Calculated properties

Ta4SnB4 (No. 71)
functional: r²SCAN
density: 12.72 g/cm^3
energy relative to competing phases: 100 meV atom⁻¹
E_coh: 7.34 eV atom⁻¹
density of states at the Fermi level: 0.22 per eV per atom

Sc2CrZrGe4Se12 (No. 5)
functional: r2SCAN+rVV10
density: 4.93 g/cm^3
energy relative to competing phases: 66 meV atom⁻¹
E_coh: 4.24 eV atom⁻¹
density of states at the Fermi level: 0.19 per eV per atom

WTeSe (No. 62)
functional: r2SCAN+rVV10
density: 9.15 g/cm^3
energy relative to competing phases: 35 meV atom⁻¹
E_coh: 4.84 eV atom⁻¹

Ca6MnCu22 (No. 225)
functional: r²SCAN
density: 6.22 g/cm^3
energy relative to competing phases: 34 meV atom⁻¹
E_coh: 3.58 eV atom⁻¹
density of states at the Fermi level: 0.35 per eV per atom